Computed values

Task: estimate the r2SCAN+D3(BJ) result for a $\mathrm{Sc_{Zr}}^{×}$ center (next to 12 Zn and 4 Zr) in Sc1 Zn8 Zr3 (space group P3m1) (36-atom supercell).
Answer: N(E) within ~0.4 eV of E$_F$ 0.854 states/eV per atom

Q: What does HISS give for the (010) surface plane of Ag1 La2 Mg4 Pt1 (space group Amm2) (8.8 Å slab)?
A: The calculated bandgap energy is 0.00 eV.